polar orthorhombic HfO₂ (space group Pca2_1) with 3.12% of the cations replaced by Lu and 3.12% by Nb, cell relaxed to zero stress, single Hf₃₀LuNbO₆₄ SQS, all units switched together through Pbcm, oxygen penetrating the cation planes by r2SCAN (remark: not checked against measurements) => polarization reversal barrier 177.5 meV per formula unit, total energy change on polarization reversal with the dopant configuration frozen 0.4 meV per formula unit, ½ΔP on switching, c-axis component 69.3 μC/cm2
Ca and Si co-doped wurtzite AlN (8.33% and 8.33% of cation sites, respectively), (0001) film, in-plane biaxial strain -1%, a single quasi-random Al₄₀Ca₄Si₄N₄₈ configuration, best (lowest) unconstrained path found for reversing P in 48 f.u. by LDA (remark: not checked against measurements) => polarization reversal barrier 82.6 meV per formula unit
polar orthorhombic (Pca21) HfO₂ with Ti on 18.8% of the cation sites, cell relaxed to zero stress, single Hf₂₆Ti₆O₆₄ SQS, all units switched together through Pbcm, oxygen penetrating the cation planes by r2SCAN (remark: not checked against measurements) => polarization reversal barrier 134.7 meV per formula unit, total energy change on polarization reversal with the dopant configuration frozen -1.6 meV per formula unit, ½ΔP on switching, c-axis component 75.2 μC/cm2
polar orthorhombic (Pca21) HfO2 with Zr on 25% of the cation sites, with the dopants filling adjacent cation planes in turn, normal to the polar phase's a axis, stress-free, Hf24Zr8O64 cell, uniform polarization reversal with oxygen crossing the cation planes, through Pbcm by r2SCAN (remark: not checked against measurements) => polarization reversal barrier 171.6 meV per formula unit, total energy change on polarization reversal with the dopant configuration frozen 0.0 meV per formula unit, ½ΔP on switching, c-axis component 68.8 μC/cm2
polar orthorhombic (Pca21) ZrO₂ with Sn on 18.8% of the cation sites, unstressed, one Zr₂₆Sn₆O₆₄ SQS, +P to −P along the lowest unconstrained path located, 32 f.u. switched by PBEsol (remark: not checked against measurements) => polarization reversal barrier 26.5 meV per formula unit
ZrO₂:Sc (Pca2₁, 6.25% cation-site substitution, 1.56% of O sites vacant for charge balance), (111) film, +2% biaxial strain, Zr₃₀Sc₂O₆₃ SQS cell, homogeneous polarization switching with polar and spacer layers interchanged by PBEsol (remark: not checked against measurements) => polarization reversal barrier 18.0 meV per formula unit, total energy change on polarization reversal with the dopant configuration frozen 5.9 meV per formula unit, ½ΔP on switching, c-axis component 43.4 μC/cm2
polar orthorhombic (Pca21) ZrO₂ with Ge on 6.25% of the cation sites, (111) film, in-plane biaxial strain +1%, a single quasi-random Zr₃₀Ge₂O₆₄ configuration, best (lowest) unconstrained path found for reversing P in 32 f.u. by r2SCAN+rVV10 (remark: not checked against measurements; the path passes a structure below both polar states) => polarization reversal barrier 4.9 meV per formula unit
ZrO₂ (polar orthorhombic, No. 29) doped with Y on 3.12% of cation sites and F on 1.56% of anion sites, cell relaxed to zero stress, single Zr₃₁YO₆₃F SQS, all units switched together through Pbcm, oxygen penetrating the cation planes by HSE06 on r2SCAN+rVV10 geometries (remark: not checked against measurements) => polarization reversal barrier 161.0 meV per formula unit
polar orthorhombic (Pca21) HfO2 with La on 6.25% of the cation sites and W on 3.12% of the cation sites, stress-free, one quasi-random Hf29La2WO64 cell, uniform polarization reversal with the polar and spacer layers swapping roles by HSE06 on r2SCAN+rVV10 geometries (remark: not checked against measurements; may be too low, as this method's own top may lie elsewhere; another path to the same state is lower) => polarization reversal barrier 33.4 meV per formula unit
GaN (wurtzite), O content 6.25% of anion sites, compensating cation vacancies 2.08% of cation sites, unstressed, Ga₄₇N₄₅O₃ simulation cell, polarization switching of 48 f.u. along the lowest unconstrained path identified by LDA (remark: not checked against measurements) => polarization reversal barrier 112.1 meV per formula unit
Hf₀.₅Zr₀.₅O₂:Mg (Pca2₁, 3.12% cation-site substitution, 1.56% of O sites vacant for charge balance), (111) film, in-plane biaxial strain -1%, a single quasi-random Zr₁₆Hf₁₅MgO₆₃ configuration, best (lowest) unconstrained path found for reversing P in 32 f.u. by r2SCAN+rVV10 (remark: not checked against measurements) => polarization reversal barrier 38.4 meV per formula unit
Mg and Zr co-doped wurtzite GaN (12.5% and 12.5% of cation sites, respectively), fully relaxed, one Ga₃₆Mg₆Zr₆N₄₈ SQS, uniform switching through the layered hexagonal (P6_3/mmc) structure by LDA (remark: not checked against measurements) => polarization reversal barrier 263.1 meV per formula unit, total energy change on polarization reversal with the dopant configuration frozen -2.9 meV per formula unit, ½ΔP on switching, c-axis component 123.7 μC/cm2